Simulation summary

## Cd4STe3 in Pmm2, no. 25, Al substitutional on Cd (next to 4 Te), 1 out of 16
r2SCAN+D3(BJ) results
substitution energy: 0.84 eV

## InSc3N4 in Pmmn, no. 59, Ti substitutional on Sc (site 2 of 3), 1 out of 12
LDA results
remark: doubtful: it includes the strain energy of another functional's geometry
substitution energy: 0.66 eV

## Ga2CuAu4Sr in R-3m, no. 166, Cd substitutional on Cu, 1 out of 4
r2SCAN+SOC results
remark: doubtful: it includes the strain energy of another functional's geometry
substitution energy: 0.08 eV

## TiAlScO5 in Cmc21, no. 36, F substitutional on O (site 4 of 5), 1 out of 30
SevenNet-0 (machine-learned potential) results
substitution energy: -0.53 eV